formula & symmetry & functional & largest local moment [Bohr magnetons] & magnetic polarization J [T] & energy of the lowest non-ferromagnetic order relative to the ferromagnetic state [meV per magnetic atom] \\
\hline
KNiO2 & I-42d & r²SCAN+U & 1.81 & 0.00 & -175 \\